HSE06+D3(BJ)//r2SCAN+rVV10 run on 4-atom Al cluster on clean Ge(100), p(2×2) asymmetric-dimer reconstruction, lowest form found, unreacted with the surface (remark: the same calculation in r2SCAN+rVV10 missed its lab check) finished: island binding energy per atom with respect to well-separated adatoms (> 0 if bound) = 0.52 eV, cohesive energy per atom of the adsorbed cluster, including its bonding to the surface, vs. free atoms (positive = bound) = 3.37 eV, E_2 + E_2 − E_N (adsorbed clusters, N the total number of atoms) = -0.68 eV
PBEsol ΔSCF on r2SCAN+rVV10 geometries run on Si(100)-(2×1), with one H on each dimer atom, N atom (in C6H18N3Zr; bonded to 2 C and Zr; one of 3 alike) of the adsorbed product of the step Si-H* + Zr(NMe2)4 → Si-Zr(NMe2)3* + HNMe2, coverage 0.85 per nm² (remark: its lab check passed, but had no case like this; the product may have lower forms) finished: N 1s XPS binding energy referred to the vacuum level of the surface before adsorption and calibrated to a single measured peak = 403.12 eV
HSE06-D3//r2SCAN+rVV10 run on WF6/Cl/Si0.5Ge0.5(100)-(2×1) with 1 ML Cl, i.e. one Cl per surface dimer atom, coverage 0.82 per nm², intact (remark: not checked against measurements; one random arrangement of the alloy) finished: E_ad (negative values indicate attraction to the surface) = -0.28 eV
r2SCAN+rVV10//rev-vdW-DF2 run on reaction Ti(N(CH3)2)3Cp(g) + 8 Al(CH3)2Cl(g) + 9/2 H2(g) → Al3Ti(s) + AlCp(g) + 4 Al(CH3)Cl2(g) + 3 CH3NCH2(g) + 12 CH4(g) (remark: this method missed its lab check, putting depositions too far uphill) finished: reaction energy (electronic) = -2.20 eV, ΔG at 200 °C with each gas at 1 bar = -4.80 eV, ΔG at 300 °C with each gas at 1 bar = -5.42 eV, ΔG at 400 °C with each gas at 1 bar = -6.01 eV
DFT-HSE06 run on zincblende aluminum arsenide, arsenic monovacancy (V_As), charge +1 (remark: a lower structure may have been missed; this charge state may not be the stable one) finished: distance from the vacancy site to its 4 nearest Al neighbors = 2.41 angstrom
r2SCAN+rVV10//rev-vdW-DF2 run on reaction Nb(N(CH3)2)5* + H* → Nb(N(CH3)2)4* + HN(CH3)2* on Si-terminated NbSi2(10-12) (remark: the same calculation in rev-vdW-DF2 missed its lab check; the saddle is only one stage's, and another may be higher; DFT didn't follow the whole path) finished: reaction barrier referenced to the separately adsorbed reactants = 0.45 eV
LAK on r2SCAN geometries run on amorphous In-Ga-Zn-O (In:Ga:Zn = 2:1:3), O atom (bonded to 1 In and 3 Zn; 2.69 Å from the defect) at an O vacancy holding one H (charge -1; as H on metal; the missing O was bonded to 2 In and 2 Zn; nearest metals Zn at 1.9 Å, In at 1.9 Å, Zn at 2.3 Å, In at 2.6 Å and Zn at 3.7 Å) (remark: such values missed their lab check; a learned potential made the glass; it may ionize in a larger cell; metals trap two of the electrons, and in HSE06 such forms are almost never as stable as charge +1) finished: nuclear quadrupole coupling constant C_Q of ¹⁷O = -1.91 MHz
HSE06 + Boltzmann transport with a constant mean free path run on ThCr2Si2-type As2BaRh2, r2SCAN structure (remark: not checked against measurements) finished: transverse orbital magnetoresistance Δρ/ρ at Bλ = 100 T nm (averaged over three axes) = 0.55 %, transverse orbital magnetoresistance Δρ/ρ at Bλ = 1000 T nm (averaged over three axes) = 25 %, longitudinal orbital MR (three-axis average, field × mean free path = 100 T nm) = 0.29 %, longitudinal orbital MR (three-axis average, field × mean free path = 1000 T nm) = 12 %
r2SCAN+rVV10 run on rutile TiO2 codoped with 1 Al_Ti and 1 F_O per 8 f.u., lowest arrangement found, (101) film clamped to the lattice of RuO2, space group P1 (remark: not checked against measurements; for one orientation of the dopants) finished: strain energy referenced to the fully relaxed, stress-free cell = 9.6 meV per formula unit, mean in-plane stress σ_∥ (tension positive) = -3.7 GPa, in-plane strain ε_∥ applied via the basal lattice parameter (> 0 for tension) = -2.29 %, in-plane strain imposed via lattice parameter c (positive = tensile) = 5.54 %
DLPNO-CCSD(T)/CBS//B3LYP-D4 plus ωB97M-V/SMD solvation run on Si–N bond cleavage by HF together with H3O⁺ in the silicon nitride cluster model Si(NH2)3-NHSiH3 in aqueous solution, 3 further explicit waters, etchant at 1 mol/L, its parts already together, associative path (remark: this method missed its lab check; in ωB97M-V/SMD it lies below a neighboring minimum, so is no barrier from that side) finished: ΔG(TS4) vs. separated reactants (H transfer, 25 °C) = -115.5 kJ/mol
r2SCAN+rVV10 run on amorphous SiO2 dried to 1.4 free OH per nm², with strained Si atoms exposed, reaction SiHCl3 → SiHCl2* + Cl* (opening one of the surface's Si-O bonds), 1.45 nm² cell (remark: one patch of a glass that a learned potential made; the slab has a lower form) finished: partial charge of the reacting O atom at the transition state from Bader analysis = -1.66 e, partial charge of the reacting Cl atom at the transition state from Bader analysis = -0.76 e
RPBE//rev-vdW-DF2 run on CH3NH2(ads) on Rh(111) (remark: the same calculation in rev-vdW-DF2 missed its lab check on binding energies) finished: harmonic free energy of adsorption at 10 Pa and 200 °C = 0.66 eV, harmonic free energy of adsorption at 10 Pa and 300 °C = 0.91 eV, harmonic free energy of adsorption at 10 Pa and 400 °C = 1.15 eV
PBEsol ΔSCF on r2SCAN+rVV10 geometries run on clean (-111) face of HfO2 in the monoclinic phase, surface O atom (bonded to 2 Hf, and to C of the adsorbate; level with the adsorbate-free surface's top heavy atom) beside intact adsorbed Mo(CO)6, coverage 0.76 per nm² (remark: its lab check passed, but had no case like this) finished: O 1s XPS binding energy referred to the vacuum level of the surface before adsorption and calibrated to a single measured peak = 536.74 eV, O 1s core-level shift with respect to the substrate line = 1.09 eV
optB88-vdW on rev-vdW-DF2 geometries run on bare (0001)-oriented cobalt surface, ordered monolayer of the sulfonic acid C18H38O3S (R-SO3H → RSO3* + ½ H2, R = octadecyl) (remark: not checked against measurements; a small difference, which magnifies errors) finished: energy change per molecule added on taking the packing density from 3.17 to 3.81 per nm² (negative if energy is released) = -3.2 eV, energy change per molecule added on taking the packing density from 3.81 to 4.76 per nm² (negative if energy is released) = -3.8 eV
PBE0-D3(BJ)//ωB97X-D3(BJ) run on the gas-phase dissociative ionization e⁻ + TaCl5(NMe3) → TaCl5 + NMe3⁺ + 2 e⁻ (remark: not checked against measurements) finished: minimum energy thermochemically required for the reaction at 0 K = 8.58 eV
HSE06 (relaxed in HSE06) run on interstitial F in amorphous In-Ga-Zn oxide (In:Ga:Zn = 10:1:1), at a site where it rests at charge -1 as a fluoride ion, with F bonded to In at 2.20 Å, Ga at 2.22 Å, In at 2.25 Å, In at 2.47 Å, Fermi level at the conduction band minimum, against ½F2 (remark: a learned potential made the glass; not checked against measurements; one site in one model; includes a lasting rearrangement of the glass) finished: defect formation energy E^f[X^q] for q = -1 = -2.48 eV